- a-InGaZnO4 at a low density of 4.75 g/cm³, O atom (of those within 4 Å) whose 1s level changes most at an O vacancy holding one H (charge +1): HSE06 on r²SCAN geometries (remark: such values missed their lab check; a learned potential made the glass; some sites include a lasting rearrangement of the glass) average absolute ¹⁷O quadrupole coupling constant C_Q for the 3 sites where O is bonded to 2 In and 1 Zn 5.95 MHz, size of the quadrupole coupling C_Q of ¹⁷O (mean over the 4 sites where it's bonded to 1 In, 1 Ga and 1 Zn) 4.80 MHz, average absolute ¹⁷O quadrupole coupling constant C_Q for the 3 sites where O is bonded to 1 In and 3 Zn 2.42 MHz